First-principles data

formula & case & functional & remark & CBM-referenced L-valley energy of the dopant-free host [eV] & E$_{Δ}$ − E$_{CBM}$ (undoped, valley at k = 0.81 k$_{X}$) [eV] \\
\hline
C-substituted GaSb (F-43m, 3.12% C occupancy on the Sb site, 5.5×10²⁰ cm⁻³) & periodic array of neutral dopants, at the undoped r2SCAN+rVV10 lattice, no spin-orbit coupling & TASK on r²SCAN geometries & not checked against measurements & 0.225 & 0.684 \\